Computed values

ScGaN₂ (space group Cm); RPBE; conduction-band effective mass: 0.28 m0
ZrHfSiO₆ (space group P2), +3% [010] uniaxial strain; DFT (LDA); conduction-band effective mass: 0.61 m0
Bi2Sc2SeTe5, sheet; DFT-PBE; conduction-band effective mass: 0.18 m0
Sc2In3GaN6 (space group Cm); DFT-PBEsol; conduction-band effective mass: 0.19 m0
BrF₃ (space group Cmc2₁); WC; conduction-band effective mass: 1.47 m0
K5NaTe3 (space group P-62m); DFT-PBEsol; conduction-band effective mass: 0.24 m0
Mg₅S₄Se (space group Imm2); DFT (LDA); conduction-band effective mass: 0.22 m0
MgZrO₃ (space group Cm), -2.4% (001) biaxial strain; DFT-PBE (remark: doubtful); conduction-band effective mass: 1.55 m0
YGaAlN₃ (space group P3m1); LDA (VWN); conduction-band effective mass: 0.38 m0
BaBeS₂ (space group P3m1); DFT-PBEsol; conduction-band effective mass: 0.33 m0
orthorhombic SiSe₂, -0.5% (100) biaxial strain; r2SCAN+rVV10; conduction-band effective mass: 0.66 m0
Mg₅ZnS₆ (space group C2/m), -2% [100] uniaxial strain; DFT (r2SCAN); conduction-band effective mass: 0.42 m0
YSc2InN4 (space group Cm), +1.5% uniaxial strain along [100]; DFT-PBE (remark: doubtful); conduction-band effective mass: 0.41 m0
YIn₂AlO₆ (space group R3); DFT (r2SCAN); conduction-band effective mass: 0.33 m0
BaSb₂O₆ (space group P3̄1m); GLLB-SC; conduction-band effective mass: 0.52 m0
CdZnS₂ (space group P3m1), +2.4% biaxial (101̄0) strain at constant perpendicular cell length; DFT (r2SCAN); conduction-band effective mass: 0.17 m0